{"formula": "amorphous HfO2 with 6.7 OH/nm²", "case": "reaction O-H* + HfCl4 → O-HfCl3* + HCl at a full inhibitor layer of 1,3-dimethylimidazol-2-ylidene (bound by IMe + H* → C5H9N2*; 0.8 per nm²), 1.19 nm² surface unit cell", "xc": "rev-vdW-DF2//r²SCAN+rVV10", "remark": "not checked against measurements; from a constrained structure, not a true saddle; one patch of a glass that a learned potential made; the products lie above the transition state", "transition-state energy (relative to the separated reactants) [eV]": -1.48, "shift of the transition-state energy by the inhibitor (inhibited less uninhibited surface, each at its best site) [eV]": -0.17}